Task: estimate the binary-encounter-Bethe (BEB) theory on Hartree-Fock orbitals with an ωB97M-V threshold result for gaseous PH2(NiPr2) (name: (diisopropylamino)phosphine) (remark: not checked against measurements).
Answer: σ<sub>ion</sub> (total, electron impact, 10 eV) 0.400 Å², σ<sub>ion</sub> (total, electron impact, 12 eV) 1.14 Å², σ<sub>ion</sub> (total, electron impact, 15 eV) 2.90 Å², σ<sub>ion</sub> (total, electron impact, 20 eV) 7.69 Å², σ<sub>ion</sub> (total, electron impact, 30 eV) 14.9 Å² and σ<sub>ion</sub> (total, electron impact, 50 eV) 20.9 Å²